Calculations on Sn2SiGe3 [P3m1] (-1.5% biaxial strain in the (0001) plane) with PBEsol yield a computed band gap of 0.0 eV.
Calculations on ScZnAlO<sub>4</sub> [R3m] with PBE yield a computed band gap of 3.3 eV.
Calculations on W<sub>2</sub>Mo<sub>2</sub>S<sub>5</sub>Se<sub>3</sub> [P3m1] (+3% biaxial strain in the (0001) plane, other dimensions held) with LDA (remark: doubtful: so small a gap may close between the k-points) yield a computed band gap of 0.0 eV.
With PBE, we obtain for GeSi<sub>3</sub> [R3m] (at 1 GPa) a computed band gap of 0.5 eV.